Calculated properties

gaseous Mo(vinyl)F5 was studied in PBE0-D3(BJ), where its electric dipole moment equals 3.01 D, its HOMO level equals -9.13 eV, its calculated HOMO/LUMO gap, ΔE_H-L equals 4.36 eV, its zero-point correction equals 143.6 kJ/mol, its entropy at 298 K and standard pressure equals 400 J/(mol K) and its wavenumber of the strongest IR-active mode in the harmonic approximation equals 728 cm^-1. the polar o-phase of Hf0.5Zr0.5O2 (Pca2₁) ((111) film, ε_xx = ε_yy = -2%, single SQS cell (Hf16Zr16O64)) was studied in r2SCAN+rVV10, where its mass per unit volume equals 8.469 g cm⁻³ and its effective IR-active phonon frequency equals 324 cm^-1.